Simulation summary

compound & symmetry & case & method & remark & result \\
\hline
GaAu₂ & P6₃/mmc, hexagonal & - & AM05 & - & density of states within about 0.2 eV of the Fermi level 0.303 states/eV per atom \\
Al₆PAs₄Sb & P3m1, trigonal & - & GGA-PBEsol & doubtful & mean electron mass 0.39 electron masses \\
ScCuSe₂ & I4̄2d, tetragonal & - & r²SCAN & - & energy of formation -1.15 eV per atom \\
Co₄Si & I4/m, tetragonal & -1% uniaxial strain along [001] & r²SCAN & - & net moment 1.27 μB per atom \\
La4CuAl & P4/mmm & - & rev-vdW-DF2 & doubtful & density of states within about 0.2 eV of the Fermi level 1.047 states/eV per atom \\
Lu₂Se₃ (lutetium sesquiselenide) & P3̄m1, trigonal & - & HSE & - & calculated band gap 2.72 eV \\
AlZnAsSe & R3m, rhombohedral & - & DSH & - & calculated band gap 2.71 eV \\
AlPdTa & I4mm, tetragonal & - & PET-OMat-S (machine-learned potential) & - & shear modulus (Hill average) 77.11 GPa; Young's modulus (Hill average) 201.0 GPa; elastic constant C11 277.1 GPa; elastic constant C12 103.4 GPa; elastic constant C13 136.4 GPa; elastic constant C33 229.6 GPa \\
Mg6TiO8 & Fm-3m & - & LDA+U & - & static permittivity 11.1 \\
AlGa₇N₅As₃ & P3m1, trigonal & -3% biaxial strain in the (0001) plane & HSEsol & - & density of states within about 0.4 eV of the Fermi level 0.056 states/eV per atom; energy relative to the unstrained cell 24.25 meV/atom; mean in-plane stress, positive in tension -9.290 GPa \\
IrMo & Cmmm, orthorhombic & - & optB86b-vdW & - & density of states within about 0.2 eV of the Fermi level 0.831 states/eV per atom; mean Fermi velocity 4.014 10⁵ m/s \\
MnHgSe2 & R-3m & - & DFT-LDA & - & density of states within about 0.2 eV of the Fermi level 0.370 states/eV per atom; mean Fermi velocity 3.410 10⁵ m/s; spin polarisation near the Fermi level -21.95 %; largest spin moment on one atom 3.006 μB \\